DFT results

Task: estimate the DFT (r2SCAN) result for an O atom (bonded to 3 In and 1 Zn at 2.02 to 2.16 Å) in amorphous In-Ga-Zn oxide (In:Ga:Zn = 10:1:1) (defect-free, quenched sample 6) (remark: such values missed their lab check; a learned potential made the glass; the sign means little, as η is near 1).
Answer: ¹⁷O quadrupolar coupling constant C_Q -1.19 MHz and EFG asymmetry parameter η 0.92

Q: What does r²SCAN-D4//ωB97X-D3(BJ) give for the product complex of the gas-phase protolysis Rh(CH2CHCHCH2)Cp + CH3CH2OH → Rh(CH2CHCHCH2)(CH3CH2O) + CpH (S = 0) (remark: not checked against measurements)?
A: The H_rel (298 K, separated reactants as zero) is 69.3 kJ mol⁻¹.

Q: What does PBEsol on HSE06 geometries give for Si on B's site next to a vacancy of N in BN [F-43m] (charge -1, spin 1/2, about C1 symmetry, nucleus: N with 3 B at 1.54 to 1.56 Å and 1 Si at 1.89 Å, 4.03 Å from the atom with the most spin)?
A: The ¹⁴N Fermi contact hyperfine constant is 15.7 MHz, the dipolar hyperfine coupling T of ¹⁴N (A∥ = A_iso + 2T) is 2.35 MHz, the ¹⁴N quadrupole coupling constant e²qQ/h is -1.18 MHz and the integrated spin magnetization in the atom's Voronoi volume is 0.042 electrons.

Q: What does detailed balance with unit sticking on r²SCAN+rVV10//rev-vdW-DF2 give for SiH3I on (010)-oriented ScSi with a mixed Sc/Si terminating layer (crystal axes chosen so that c < a < b) (remark: the same calculation in rev-vdW-DF2 missed its lab check on binding energies; a pose with a barely broken bond is lower; some starts fell apart, so it may be short-lived)?
A: The log10 k_des(200 °C) in s⁻¹ is -4.2, the log10 k_des(300 °C) in s⁻¹ is -0.7 and the log10 k_des(400 °C) in s⁻¹ is 1.8.

Q: What does ωB97M-V//ωB97X-D3(BJ) (ωB97X-V for some structures) give for the product complex of the gas-phase ligand exchange Mo(N(CH3)2)4 + AlCl3 → Mo(N(CH3)2)3Cl + Al(N(CH3)2)Cl2 (S = 0) (remark: not checked against measurements; spin-contaminated)?
A: The H_rel (298 K, separated reactants as zero) is -183.4 kJ mol⁻¹.

Task: estimate the rev-vdW-DF2 result for WOCl4 adsorbed on bare Rh(111) (coverage 1.01 per nm², reacted: split into WOCl2 (on Rh) and 2 × Cl (on Rh), 2 W-Cl bonds opened) (remark: the same calculation in r2SCAN+rVV10 missed its lab check; other products may be lower).
Answer: reactive adsorption energy E_ads vs. gas-phase adsorbate (more negative = stronger binding) -3.88 eV

Task: estimate the DFT (PBEsol) result for Al on the W site at the tetragonal WSi2(110)/Si-terminated 3C-SiC(111) coincidence interface (one impurity atom per 0.71 nm², near-coincidence match of 4:9 surface cells, in-plane rotation 0.2°, misfit accommodated by straining SiC -1.7% and -2.5%) (remark: the same calculation in r2SCAN missed its lab check; an idealized interface, with no sites tried inside the SiC).
Answer: solute-induced change in the work of separation per solute atom in the Rice-Wang model, solute on the WSi2 side after fracture (negative = embrittling) -1.45 eV

Task: estimate the rev-vdW-DF2 on r²SCAN+rVV10 geometries result for the reaction Ge-Se + HF → Ge-F + H-Se of one molecule with one Ge-Se bond in non-crystalline GeSe (at one Ge–Se–Ge linkage of 94°, 2.4 Å breaking bond selected for a low-energy final state, target Ge bonded to 4 Se, leaving Se to 2 Ge) (remark: not checked against measurements; a learned potential made the glass).
Answer: E(pre-reaction complex) − E(empty glass) − E(free molecule) -0.14 eV

Q: What does PBEsol on HSE06 geometries give for Be on Al's site next to Mg on Al's site in wurtzite AlN [P63mc] (charge 0, spin 1, about C1 symmetry, nucleus: N with 1 Be at 1.70 Å, 2 Al at 1.92 to 1.95 Å and 1 Mg at 2.21 Å, 3.22 Å from the atom with the most spin)?
A: The ¹⁴N Fermi contact hyperfine constant is 6.83 MHz, the dipolar hyperfine coupling T of ¹⁴N (A∥ = A_iso + 2T) is 11.7 MHz, the ¹⁴N quadrupole coupling constant e²qQ/h is 3.73 MHz and the integrated spin magnetization in the atom's Voronoi volume is 0.567 electrons.

Q: What does HSE06 on r²SCAN geometries give for an In atom (neighbours O at 2.01, 2.04, 2.05, 2.23 and 2.43 Å; nearest metal Ga at 3.28 Å; 2.23 Å from the defect) at an O vacancy (charge +2; the missing O was bonded to 3 In and 1 Ga; nearest metals In at 1.9 Å, In at 2.2 Å, Ga at 2.4 Å, In at 2.6 Å and In at 3.3 Å) in amorphous In-Ga oxide (In:Ga = 3:1) (remark: such values missed their lab check, which had only other elements; a learned potential made the glass)?
A: The ¹¹⁵In C_Q is 284 MHz and the EFG asymmetry parameter η is 0.12.

Q: What does LAK on r²SCAN geometries give for an O atom (bonded to 4 Zn; 3.25 Å from the defect) at interstitial H (charge +1; as a hydroxyl; nearest metals Ga at 2.4 Å, Zn at 2.5 Å, Zn at 2.6 Å, Zn at 2.8 Å and Ga at 2.9 Å) in non-crystalline Ga-Zn oxide of metal composition Ga:Zn = 1:2 (remark: such values missed their lab check; a learned potential made the glass; includes a lasting rearrangement of the glass)?
A: The ¹⁷O quadrupolar coupling constant C_Q is 1.65 MHz.

Task: estimate the DD-r²SCAN result for a vacancy of Ca next to interstitial F in CaF2 [Fm-3m] (in its lowest form at each charge) (remark: not checked against measurements).
Answer: lowest principal value of the defect elastic dipole, q = -1, Fermi energy at the valence-band maximum (expansion positive) 6.1 eV, intermediate principal component of the defect elastic dipole in charge state -1, Fermi energy at the valence-band maximum, positive for a defect that expands the host 9.7 eV and largest principal value of the elastic dipole tensor in charge state -1 with the Fermi level at the VBM (positive for lattice expansion) 9.7 eV

Task: estimate the ωB97M-V//ωB97X-D3(BJ) result for the gas-phase reaction W(CH3)6 + CH3OH → W(CH3O)(CH3)5 + CH4 (remark: this method missed its lab check on transition metals' reaction enthalpies).
Answer: ΔrH(298 K) -154.9 kJ mol⁻¹, reaction Gibbs energy ΔrG at 100 °C and 1 bar -146.2 kJ mol⁻¹, reaction Gibbs energy ΔrG at 200 °C and 1 bar -143.3 kJ mol⁻¹, reaction Gibbs energy ΔrG at 300 °C and 1 bar -140.2 kJ mol⁻¹ and reaction Gibbs energy ΔrG at 400 °C and 1 bar -136.9 kJ mol⁻¹

Task: estimate the ωB97X-D3(BJ) result for the transition structure for formation of SiCl2(CH2CH3)2 and Zn(C2H5)Cl via gas-phase ligand exchange of SiCl3CH2CH3 with Zn(C2H5)2 (reaction path with 2S+1 = 1).
Answer: absolute frequency of the imaginary mode 156 cm-1, Si–Zn distance for the extra bond between the two reactants 2.69 angstrom, Mayer bond order for the additional inter-reactant Si-Zn bond 0.12, Cl–Zn distance for the extra bond between the two reactants 2.59 angstrom, Mayer bond order for the additional inter-reactant Cl-Zn bond 0.27 and net charge of the first reactant fragment from Hirshfeld population analysis -0.11 e

Q: What does DD-PBE0 on HSE06 geometries give for an In–Sb defect pair (InSn–SbSn) in rutile tin dioxide (charge +1, spin 1/2, about Cs symmetry, nucleus: Sb with 6 O at 1.96 to 2.01 Å, part of the defect, 5.08 Å from the atom with the most spin) (remark: the isotropic part lacks core polarization)?
A: The ¹²¹Sb isotropic hyperfine parameter a is -0.18 MHz and the axial hyperfine parameter b of ¹²¹Sb (A∥ = A_iso + 2b) is 0.14 MHz.

Task: estimate the ωB97M-V/SMD//B3LYP-D4 result for F⁻-induced Ge-Si bond rupture with NH4⁺ present in the Ge(SiH3)2(OH)-SiH3 cluster model of SiGe in aqueous media (1 M pre-complexed etchant, +3 explicit H2O, direct reaction, no adduct formed) (remark: this method missed its lab check).
Answer: Gibbs free energy of association of the separated reactants into the reactant complex at 25 °C 25.5 kJ mol⁻¹, G_rel of the intermediate after bond scission and attachment of a new group to the center (25 °C, reference: separated reactants) 132.0 kJ mol⁻¹, Gibbs energy ΔG of transition state 2 (transfer of hydrogen) relative to the infinitely separated reactants at 25 °C 136.2 kJ mol⁻¹ and G(product complex) − G(separated reactants) at 25 °C 21.6 kJ mol⁻¹

Q: What does transition-state theory on rev-vdW-DF2//r²SCAN+rVV10 give for the etch step (*Si)SiF3 + Br(g) → *Si• + SiBrF3(g) (Br• breaking the last Si-Si back bond; once the site has reacted with 2 F2) on Si(111) whose top-layer Si atoms each carry one F (cell area 1.15 nm²) (remark: r2SCAN+rVV10 missed its lab check on barriers; an adsorbed atom starts beneath the surface; semilocal DFT tends to lower or remove radicals' barriers; without the halogen atom's spin-orbit coupling)?
A: The base-10 logarithm of the forward rate per unoccupied site in s⁻¹, from the gas at 1 Torr, 25 °C is 3.0, the base-10 logarithm of the forward rate per unoccupied site in s⁻¹, from the gas at 1 Torr, 250 °C is 3.4 and the base-10 logarithm of the forward rate per unoccupied site in s⁻¹, from the gas at 1 Torr, 600 °C is 3.7.

Q: What does RPBE//r²SCAN+rVV10 give for the etch reaction MgO(s) + 2 HCl(g) + NMe3(g) → MgCl2(NMe3)(g) + H2O(g) of bulk MgO [Fm-3m] (remark: only r2SCAN+rVV10 has a lab check's verdict)?
A: The overall reaction energy per removed atom is -0.39 eV.

Task: estimate the hybrid DFT (HSE06) result for V_Ga near the interface of HfO2 with the (0001) face of GaN (4.2 Å into the GaN from interface 2 (N-face (000-1) GaN against HfO2), site bonded to 4 N) (remark: one site in one model).
Answer: total spin magnetization in charge state -1 2 Bohr magnetons, R_min(N-N) across the vacancy (charge -1) 3.38 angstrom and Hirshfeld spin on the main spin-bearing atom, N, q = -1 0.76 Bohr magnetons

Task: estimate the PBEsol on r²SCAN geometries result for Ir_i in amorphous Y2Si2O7 (charge 0 e, most stable site in each amorphous cell, cell-averaged) (remark: not checked against measurements; a learned potential made the glass; the glass settled further in some cells).
Answer: heat of solution relative to bulk Ir 4.26 eV and solution energy relative to a free Ir atom -4.11 eV

Q: What does RPBE give for a Ge dangling bond backed by two Si and one Ge near the interface of SiO2 on relaxed Si0.25Ge0.75(001) (0.9 Å into the Si0.25Ge0.75 from interface 1, total charge 0, reaction: Ge• + HF → Ge-F + H) (remark: one path at one site in one model; the released atom ends up bonded, not free; an end point may not be fully relaxed; the products have a lower arrangement; not checked against measurements)?
A: The activation energy of the reverse reaction is 0.84 eV and the energy of the final state relative to the initial state is 0.30 eV.

Task: estimate the DFT (r2SCAN) result for an O atom (bonded to 2 In and 1 Zn; 2.81 Å from the defect) at an O vacancy holding one H (charge +1; as H on metal; the missing O was bonded to 2 In and 1 Zn; nearest metals Zn at 1.9 Å, In at 2.2 Å, In at 2.5 Å, Zn at 3.2 Å and In at 3.2 Å) in non-crystalline In-Zn oxide of metal composition In:Zn = 5:1 (remark: not checked against measurements; a learned potential made the glass; without the cell's charged background, about 0.2 eV higher per unit of positive charge; with the core hole its sign may differ).
Answer: initial-state O 1s core-level shift (CLS) from the mean O binding energy in the defect-free film 0.00 eV and initial-state O 1s core-level binding energy shift relative to the same atom in the defect-free structure 0.18 eV

Q: What does RPBE//r²SCAN+rVV10 give for the reaction Cl(g) → Cl(surface) on initially bare Au(100), after adsorbing 8.9 Cl per nm² (1.34 nm² cell) (remark: r2SCAN+rVV10 missed its lab check; a rebuilt layer, which a real surface needn't reach)?
A: The average reaction energy from zero to this coverage is -1.81 eV.

Q: What does r²SCAN+rVV10 give for a substrate-free HfO2 film with a thickness of 10 cation layers, cut parallel to the (101) plane of the polar Pca21 crystal (polar axis along c, clean surfaces) (remark: not checked against measurements; includes the effect of the field from its faces' net charge; it may have no barrier to the lower form; only metastable)?
A: The excess energy over the most stable geometry identified for the same slab is 78 meV per cation.